formula & system & method & remark & lower limit of log10 of the uptake rate on Ru(0001) over that on HfO2 (350 °C) & upper limit of log10 of the uptake rate on Ru(0001) over that on HfO2 (350 °C) \\
\hline
bare Ru(0001) versus amorphous HfO2 with 6.7 OH per nm² & initial uptake of dichlorobis(cyclopentadienyl)hafnium after the inhibitor acetylacetone (enol) (100 Pa; a full layer wherever it stays), precursor at 10 Pa & transition-state theory on r2SCAN+rVV10 (no better than guessing on published processes) & this method missed its lab check on sticking probabilities; first steps on ideal surfaces, not a film's selectivity; one patch of a glass that a learned potential made; the limits are for a further step that takes 1 s or no time; this approach missed its lab check on selectivity; uptake on HfO2 is rough; uptake on Ru(0001) is rough & 9.2 & 11.7 \\